Calculated properties

In5/Al(111), most stable cluster geometry obtained, surface reaction not included; DFT-PBEsol (remark: the same calculation in r2SCAN+rVV10 missed its lab check; a larger cell may hold a lower, longer shape); adatom detachment energy (one atom, final state an isolated adatom): 0.30 eV
a 3-atom Cu cluster on bare TiN(111), ending in Ti, lowest form found, unreacted with the surface; RPBE (remark: the same calculation in r2SCAN+rVV10 missed its lab check; the program warned about an electronic state; the slab's magnetism may be an artefact); adatom detachment energy (one atom, final state an isolated adatom): 0.23 eV